Relaxed structures from a DFT study of the reaction Me* → CH2* + H* (ligand's decomposition on a metal; following CH4 → Me* + H) on bare Rh(111)

They can include metastable forms and reference structures, such as a clean host or a free molecule. Learned potentials proposed many of the starting structures, and made any amorphous part.

A slab (CH3Rh64, net moment 0.9 μB), relaxed in r2SCAN+rVV10 with the first 32 atoms held:
68
Lattice="10.7142 0 0 -5.3571 9.2788 0 0 0 22.5" pbc="T T F"
Rh 0 1.546 6
Rh 2.679 1.546 6
Rh 5.357 1.546 6
Rh 8.036 1.546 6
Rh -1.339 3.866 6
Rh 1.339 3.866 6
Rh 4.018 3.866 6
Rh 6.696 3.866 6
Rh -2.679 6.186 6
Rh 0 6.186 6
Rh 2.679 6.186 6
Rh 5.357 6.186 6
Rh -4.018 8.506 6
Rh -1.339 8.506 6
Rh 1.339 8.506 6
Rh 4.018 8.506 6
Rh 1.339 0.773 8.187
Rh 4.018 0.773 8.187
Rh 6.696 0.773 8.187
Rh 9.375 0.773 8.187
Rh 0 3.093 8.187
Rh 2.679 3.093 8.187
Rh 5.357 3.093 8.187
Rh 8.036 3.093 8.187
Rh -1.339 5.413 8.187
Rh 1.339 5.413 8.187
Rh 4.018 5.413 8.187
Rh 6.696 5.413 8.187
Rh -2.679 7.732 8.187
Rh 0 7.732 8.187
Rh 2.679 7.732 8.187
Rh 5.357 7.732 8.187
Rh 0 0 10.34
Rh 2.683 0.002 10.338
Rh 8.031 0.002 10.338
Rh 1.345 2.319 10.343
Rh 9.369 2.319 10.343
Rh 0 4.639 10.338
Rh 2.682 4.635 10.343
Rh 5.357 4.635 10.338
Rh 8.032 4.635 10.343
Rh -4.018 6.959 10.34
Rh -1.337 6.964 10.343
Rh 1.337 6.964 10.343
Rh 4.018 6.959 10.34
Rh 5.357 0.01 10.35
Rh 4.026 2.314 10.35
Rh 6.687 2.315 10.35
Rh 0 1.547 12.5
Rh 2.672 1.546 12.496
Rh 8.043 1.546 12.495
Rh -1.336 3.868 12.5
Rh 1.336 3.868 12.499
Rh 4.015 3.872 12.495
Rh 6.7 3.872 12.496
Rh -2.678 6.186 12.5
Rh 0 6.182 12.499
Rh 2.678 6.186 12.5
Rh 5.357 6.188 12.498
Rh -4.02 8.504 12.498
Rh -1.343 8.5 12.496
Rh 1.343 8.5 12.496
Rh 4.02 8.504 12.497
Rh 5.357 1.546 12.614
C 5.362 1.546 14.683
H 5.385 0.513 15.038
H 4.456 2.043 15.04
H 6.246 2.081 15.037

A slab (CH3Rh64, net moment 0.9 μB), relaxed in r2SCAN+rVV10 with the first 32 atoms held:
68
Lattice="10.7142 0 0 -5.3571 9.2788 0 0 0 22.5" pbc="T T F"
Rh 0 1.546 6
Rh 2.679 1.546 6
Rh 5.357 1.546 6
Rh 8.036 1.546 6
Rh -1.339 3.866 6
Rh 1.339 3.866 6
Rh 4.018 3.866 6
Rh 6.696 3.866 6
Rh -2.679 6.186 6
Rh 0 6.186 6
Rh 2.679 6.186 6
Rh 5.357 6.186 6
Rh -4.018 8.506 6
Rh -1.339 8.506 6
Rh 1.339 8.506 6
Rh 4.018 8.506 6
Rh 1.339 0.773 8.187
Rh 4.018 0.773 8.187
Rh 6.696 0.773 8.187
Rh 9.375 0.773 8.187
Rh 0 3.093 8.187
Rh 2.679 3.093 8.187
Rh 5.357 3.093 8.187
Rh 8.036 3.093 8.187
Rh -1.339 5.413 8.187
Rh 1.339 5.413 8.187
Rh 4.018 5.413 8.187
Rh 6.696 5.413 8.187
Rh -2.679 7.732 8.187
Rh 0 7.732 8.187
Rh 2.679 7.732 8.187
Rh 5.357 7.732 8.187
Rh 0 0 10.34
Rh 2.683 0.002 10.338
Rh 8.031 0.002 10.338
Rh 1.345 2.319 10.343
Rh 9.369 2.319 10.343
Rh 0 4.639 10.338
Rh 2.682 4.635 10.343
Rh 5.357 4.635 10.338
Rh 8.032 4.635 10.343
Rh -4.018 6.959 10.34
Rh -1.337 6.964 10.343
Rh 1.337 6.964 10.343
Rh 4.018 6.959 10.34
Rh 5.357 0.01 10.35
Rh 4.026 2.315 10.35
Rh 6.687 2.315 10.35
Rh 0 1.547 12.5
Rh 2.672 1.546 12.496
Rh 8.043 1.546 12.495
Rh -1.336 3.868 12.5
Rh 1.336 3.868 12.499
Rh 4.015 3.872 12.495
Rh 6.699 3.872 12.496
Rh -2.678 6.186 12.5
Rh 0 6.182 12.499
Rh 2.679 6.186 12.5
Rh 5.357 6.188 12.497
Rh -4.02 8.505 12.498
Rh -1.343 8.5 12.496
Rh 1.343 8.5 12.496
Rh 4.02 8.504 12.497
Rh 5.357 1.546 12.614
C 5.365 1.543 14.683
H 5.398 0.51 15.037
H 4.455 2.03 15.041
H 6.243 2.087 15.037

A slab (CH3Rh64, net moment 0.8 μB), relaxed in r2SCAN+rVV10 with the first 32 atoms held:
68
Lattice="10.7142 0 0 -5.3571 9.2788 0 0 0 22.5" pbc="T T F"
Rh 0 1.546 6
Rh 2.679 1.546 6
Rh 5.357 1.546 6
Rh 8.036 1.546 6
Rh -1.339 3.866 6
Rh 1.339 3.866 6
Rh 4.018 3.866 6
Rh 6.696 3.866 6
Rh -2.679 6.186 6
Rh 0 6.186 6
Rh 2.679 6.186 6
Rh 5.357 6.186 6
Rh -4.018 8.506 6
Rh -1.339 8.506 6
Rh 1.339 8.506 6
Rh 4.018 8.506 6
Rh 1.339 0.773 8.187
Rh 4.018 0.773 8.187
Rh 6.696 0.773 8.187
Rh 9.375 0.773 8.187
Rh 0 3.093 8.187
Rh 2.679 3.093 8.187
Rh 5.357 3.093 8.187
Rh 8.036 3.093 8.187
Rh -1.339 5.413 8.187
Rh 1.339 5.413 8.187
Rh 4.018 5.413 8.187
Rh 6.696 5.413 8.187
Rh -2.679 7.732 8.187
Rh 0 7.732 8.187
Rh 2.679 7.732 8.187
Rh 5.357 7.732 8.187
Rh 5.367 0.009 10.325
Rh 8.026 0.005 10.341
Rh 1.346 2.315 10.335
Rh 4.02 2.313 10.346
Rh 6.692 2.312 10.349
Rh 9.368 2.316 10.335
Rh -0.001 4.645 10.334
Rh 2.683 4.637 10.345
Rh 5.354 4.632 10.346
Rh 8.029 4.639 10.344
Rh 1.332 6.962 10.34
Rh 4.013 6.958 10.34
Rh 6.695 6.957 10.34
Rh 5.356 9.275 10.341
Rh -1.339 6.97 10.358
Rh -2.666 9.274 10.359
Rh -0.003 1.545 12.494
Rh 2.632 1.556 12.493
Rh 8.075 1.554 12.492
Rh -1.34 3.86 12.494
Rh 1.337 3.863 12.493
Rh 3.995 3.877 12.527
Rh 6.715 3.877 12.527
Rh -0.001 6.143 12.49
Rh -2.69 6.175 12.496
Rh 2.678 6.189 12.502
Rh 5.353 6.198 12.502
Rh -4.033 8.501 12.497
Rh 4.009 8.502 12.502
Rh 5.356 1.539 12.616
Rh -1.351 8.493 12.558
Rh 1.361 8.484 12.593
H 5.355 3.11 13.54
C 5.444 0.011 13.916
H -0.938 8.719 14.255
H 5.849 0.192 14.918

A slab (CH3Rh64, net moment 0.8 μB), relaxed in r2SCAN+rVV10 with the first 32 atoms held:
68
Lattice="10.7142 0 0 -5.3571 9.2788 0 0 0 22.5" pbc="T T F"
Rh 0 1.546 6
Rh 2.679 1.546 6
Rh 5.357 1.546 6
Rh 8.036 1.546 6
Rh -1.339 3.866 6
Rh 1.339 3.866 6
Rh 4.018 3.866 6
Rh 6.696 3.866 6
Rh -2.679 6.186 6
Rh 0 6.186 6
Rh 2.679 6.186 6
Rh 5.357 6.186 6
Rh -4.018 8.506 6
Rh -1.339 8.506 6
Rh 1.339 8.506 6
Rh 4.018 8.506 6
Rh 1.339 0.773 8.187
Rh 4.018 0.773 8.187
Rh 6.696 0.773 8.187
Rh 9.375 0.773 8.187
Rh 0 3.093 8.187
Rh 2.679 3.093 8.187
Rh 5.357 3.093 8.187
Rh 8.036 3.093 8.187
Rh -1.339 5.413 8.187
Rh 1.339 5.413 8.187
Rh 4.018 5.413 8.187
Rh 6.696 5.413 8.187
Rh -2.679 7.732 8.187
Rh 0 7.732 8.187
Rh 2.679 7.732 8.187
Rh 5.357 7.732 8.187
Rh 0.006 0.004 10.346
Rh 5.351 0.009 10.344
Rh 8.033 0.002 10.341
Rh -1.336 2.316 10.347
Rh 1.342 2.32 10.344
Rh 4.016 2.307 10.345
Rh 6.695 2.323 10.335
Rh 0.001 4.633 10.337
Rh 2.682 4.633 10.345
Rh 5.353 4.634 10.344
Rh 8.034 4.633 10.336
Rh -4.018 6.964 10.34
Rh -1.34 6.967 10.342
Rh 1.338 6.962 10.339
Rh 4.018 6.963 10.339
Rh 2.681 0.009 10.35
Rh 8.019 1.541 12.498
Rh -0.012 1.558 12.523
Rh -1.34 3.865 12.498
Rh 1.332 3.884 12.495
Rh 4.018 3.896 12.502
Rh 6.705 3.87 12.492
Rh -2.678 6.176 12.495
Rh 0.001 6.177 12.495
Rh 2.674 6.192 12.495
Rh 5.358 6.191 12.495
Rh -4.026 8.471 12.524
Rh -1.328 8.462 12.489
Rh 1.343 8.501 12.501
Rh 4.005 8.5 12.501
Rh 5.362 1.545 12.604
Rh 2.705 1.556 12.633
H 1.333 0.772 13.529
C 4.06 1.717 14.125
H 4.064 2.68 14.665
H 4.074 0.884 14.838

A slab (CH3Rh64, net moment 0.7 μB), relaxed in r2SCAN+rVV10 with the first 32 atoms held:
68
Lattice="10.7142 0 0 -5.3571 9.2788 0 0 0 22.5" pbc="T T F"
Rh 0 1.546 6
Rh 2.679 1.546 6
Rh 5.357 1.546 6
Rh 8.036 1.546 6
Rh -1.339 3.866 6
Rh 1.339 3.866 6
Rh 4.018 3.866 6
Rh 6.696 3.866 6
Rh -2.679 6.186 6
Rh 0 6.186 6
Rh 2.679 6.186 6
Rh 5.357 6.186 6
Rh -4.018 8.506 6
Rh -1.339 8.506 6
Rh 1.339 8.506 6
Rh 4.018 8.506 6
Rh 1.339 0.773 8.187
Rh 4.018 0.773 8.187
Rh 6.696 0.773 8.187
Rh 9.375 0.773 8.187
Rh 0 3.093 8.187
Rh 2.679 3.093 8.187
Rh 5.357 3.093 8.187
Rh 8.036 3.093 8.187
Rh -1.339 5.413 8.187
Rh 1.339 5.413 8.187
Rh 4.018 5.413 8.187
Rh 6.696 5.413 8.187
Rh -2.679 7.732 8.187
Rh 0 7.732 8.187
Rh 2.679 7.732 8.187
Rh 5.357 7.732 8.187
Rh -0.001 -0.001 10.339
Rh 5.352 0.003 10.349
Rh 8.03 0 10.337
Rh 4.029 2.324 10.323
Rh 6.685 2.319 10.347
Rh 9.37 2.315 10.343
Rh 0.004 4.637 10.335
Rh 2.678 4.631 10.34
Rh 5.357 4.63 10.34
Rh 8.03 4.636 10.335
Rh -1.339 6.965 10.334
Rh 1.339 6.961 10.343
Rh 4.016 6.954 10.339
Rh 6.693 6.96 10.341
Rh 2.681 0.013 10.36
Rh 1.347 2.315 10.354
Rh -0.016 1.542 12.496
Rh 8.037 1.549 12.499
Rh -1.346 3.864 12.495
Rh 1.303 3.884 12.49
Rh 6.722 3.882 12.489
Rh -2.681 6.184 12.495
Rh -0.003 6.171 12.491
Rh 2.68 6.185 12.502
Rh 5.351 6.18 12.501
Rh -4.029 8.493 12.498
Rh -1.364 8.455 12.521
Rh 1.364 8.49 12.533
Rh 4.016 8.503 12.498
Rh 2.655 1.548 12.552
Rh 5.368 1.559 12.64
Rh 4.012 3.9 12.591
H 0.022 9.245 13.512
C 4.063 2.411 13.917
H 3.067 1.811 14.258
H 4.446 2.657 14.914

A slab (CH3Rh64, net moment 0.9 μB), relaxed in r2SCAN+rVV10 with the first 32 atoms held:
68
Lattice="10.7142 0 0 -5.3571 9.2788 0 0 0 22.5" pbc="T T F"
Rh 0 1.546 6
Rh 2.679 1.546 6
Rh 5.357 1.546 6
Rh 8.036 1.546 6
Rh -1.339 3.866 6
Rh 1.339 3.866 6
Rh 4.018 3.866 6
Rh 6.696 3.866 6
Rh -2.679 6.186 6
Rh 0 6.186 6
Rh 2.679 6.186 6
Rh 5.357 6.186 6
Rh -4.018 8.506 6
Rh -1.339 8.506 6
Rh 1.339 8.506 6
Rh 4.018 8.506 6
Rh 1.339 0.773 8.187
Rh 4.018 0.773 8.187
Rh 6.696 0.773 8.187
Rh 9.375 0.773 8.187
Rh 0 3.093 8.187
Rh 2.679 3.093 8.187
Rh 5.357 3.093 8.187
Rh 8.036 3.093 8.187
Rh -1.339 5.413 8.187
Rh 1.339 5.413 8.187
Rh 4.018 5.413 8.187
Rh 6.696 5.413 8.187
Rh -2.679 7.732 8.187
Rh 0 7.732 8.187
Rh 2.679 7.732 8.187
Rh 5.357 7.732 8.187
Rh 0.001 0.001 10.337
Rh 2.686 0.004 10.34
Rh 5.36 -0.001 10.339
Rh 8.033 0.006 10.345
Rh 1.346 2.323 10.339
Rh 4.026 2.32 10.347
Rh 6.69 2.314 10.344
Rh 9.371 2.321 10.339
Rh 0.002 4.642 10.339
Rh 2.675 4.644 10.327
Rh 5.346 4.634 10.338
Rh -4.016 6.956 10.339
Rh -1.335 6.96 10.34
Rh 1.342 6.963 10.34
Rh 4.022 6.958 10.34
Rh 8.019 4.629 10.377
Rh 2.647 1.525 12.502
Rh 8.103 1.539 12.521
Rh 0.01 1.553 12.495
Rh -1.314 3.873 12.496
Rh 1.366 3.868 12.495
Rh -2.658 6.204 12.497
Rh 0.011 6.188 12.499
Rh 2.694 6.179 12.492
Rh 5.364 6.229 12.498
Rh -4.007 8.506 12.496
Rh -1.336 8.519 12.498
Rh 1.342 8.484 12.517
Rh 4.033 8.5 12.498
Rh 5.349 1.567 12.631
Rh 4.021 3.878 12.583
Rh 6.738 3.905 12.56
H 6.715 0.741 13.508
C 5.255 3.096 13.941
H 6.257 3.643 14.282
H 4.827 2.874 14.925
